defect complex of an oxygen vacancy and an added nitrogen atom near the a-SiO2/a-InGaZnO4 heterointerface (model 2), at a depth of 1.3 Å in amorphous InGaZnO4 from interface 2 by HSE (remark: one site in one model; shallow levels aren't counted; the passivant doesn't stay bonded at the defect; includes a wider rearrangement of the stack) → q(E_F = E_VBM), a-InGaZnO4 4 e, charge state of lowest formation energy at the conduction band minimum of amorphous InGaZnO4 -1 e
oxygen vacancy with incorporated nitrogen near the interface between amorphous Al2O3 and the amorphous InGaZnO4 beneath it, at a depth of 0.7 Å in amorphous InGaZnO4 from interface 2 by HSE (remark: one site in one model; shallow levels aren't counted; includes a wider rearrangement of the stack) → q(E_F = E_VBM), a-InGaZnO4 3 e, charge state of lowest formation energy at the conduction band minimum of amorphous InGaZnO4 -1 e